- cubic NpGa2 (space group Fd-3m): DFT (r2SCAN) (remark: doubtful; without LO-TO splitting) highest phonon wavenumber at q = 0 (without LO–TO splitting) 226 1/cm
- rhombohedral ScZrP2 (space group R-3m): DFT (r2SCAN) (remark: without LO-TO splitting) highest phonon wavenumber at q = 0 (without LO–TO splitting) 357 1/cm
- orthorhombic HgBr2 (space group Cmc21): optB88-vdW (remark: doubtful: it relaxed to a cell whose proportions differ from the given one's by over 8%; without LO-TO splitting) highest phonon wavenumber at q = 0 (without LO–TO splitting) 166 1/cm
- MnAu3Al (space group P21/m): SevenNet-0 (machine-learned potential) (remark: without LO-TO splitting) highest phonon wavenumber at q = 0 (without LO–TO splitting) 202 1/cm
- cubic BaTiSe3 (space group Pm-3m): DFT (PBEsol) (remark: without LO-TO splitting) highest phonon wavenumber at q = 0 (without LO–TO splitting) 225 1/cm
- Pb5SnSe4Te2 (space group Pm): PET-MAD-S 1.6 (machine-learned potential) (remark: without LO-TO splitting) highest phonon wavenumber at q = 0 (without LO–TO splitting) 132 1/cm
- MgCd2ZnSe4 (space group P-42m): GAM (remark: without LO-TO splitting) highest phonon wavenumber at q = 0 (without LO–TO splitting) 255 1/cm
- monoclinic RhAg3Cu4 (space group P2/m): DFT (PBEsol) (remark: without LO-TO splitting) highest phonon wavenumber at q = 0 (without LO–TO splitting) 258 1/cm
- monoclinic Ti5Rh (space group C2/m): MACE-MPA-0 (machine-learned potential) (remark: without LO-TO splitting) highest phonon wavenumber at q = 0 (without LO–TO splitting) 257 1/cm
- orthorhombic Zr3TiSe8 (space group Cmmm): BEEF-vdW (remark: without LO-TO splitting) highest phonon wavenumber at q = 0 (without LO–TO splitting) 249 1/cm
- Ti5Ru3 (space group Im-3m): DFT (PBEsol) (remark: without LO-TO splitting) highest phonon wavenumber at q = 0 (without LO–TO splitting) 324 1/cm
- trigonal CoIr3Ge2 (space group P3m1): PET-OMat-S (machine-learned potential) (remark: without LO-TO splitting) highest phonon wavenumber at q = 0 (without LO–TO splitting) 266 1/cm
- InGeTe3 (space group P21/m): PET-OMat-S (machine-learned potential) (remark: without LO-TO splitting) highest phonon wavenumber at q = 0 (without LO–TO splitting) 182 1/cm
- Co5AlCu (space group I4mm): PET-OMat-S (machine-learned potential) (remark: without LO-TO splitting) highest phonon wavenumber at q = 0 (without LO–TO splitting) 318 1/cm
- RhPdNi2Ge2 (space group P4mm): MACE-MPA-0 (machine-learned potential) (remark: without LO-TO splitting) highest phonon wavenumber at q = 0 (without LO–TO splitting) 269 1/cm
- tetragonal Ti7Cr (space group I4/mmm): MACE-MPA-0 (machine-learned potential) (remark: without LO-TO splitting) highest phonon wavenumber at q = 0 (without LO–TO splitting) 203 1/cm